Computed values

We ran GGA-PBEsol on W8Mo (I4/mmm) and found that its E_f is 0.00 eV/atom. We ran PET-OMat-S (machine-learned potential) on triclinic Ba6C8CoFe (P-1) and found that its E_f is 0.03 eV/atom. We ran HSE on orthorhombic AuLaSiZn2 (Imm2) (remark: doubtful: it includes the strain energy of another functional's geometry) and found that its E_f is -0.59 eV/atom. When tetragonal indium monosulfide (I4/mcm) is calculated with HSE, the E_f is -0.51 eV/atom. In the lab, InS (Pnnm) shows a formation enthalpy of -138.1 kJ/mol (298.15 K).